{"compound": "HfO2", "space_group": "Pca21", "experimental value": "HfO2 (phase not stated): band gap = 5.6 eV", "method": "r2SCAN", "computed largest Eg near the Fermi energy [eV]": 4.937, "computed energy separation between the highest filled and lowest empty states [eV]": 4.937}
{"compound": "Pt2Cu3", "space_group": "R-3m", "system": "(10-11) surface, 6.9 Å film", "method": "PBEsol", "vacuum work function [eV]": 5.15}